Compound & System & Method & Remark & Combined contribution of all platinum atoms to the net spin magnetisation [electrons] & Combined contribution of all selenium atoms to the net spin magnetisation [electrons] & Combined contribution of all silicon atoms to the net spin magnetisation [electrons] \\
\hline
Si & platinum–selenium defect pair (Pt$_{Si}$–Se$_{Si}$), defect charge +1, electron spin 1/2, point symmetry ~C1 & DD-PBE0 on HSE06 geometries & sensitive to the k-mesh & 0.22 & 0.02 & 0.76 \\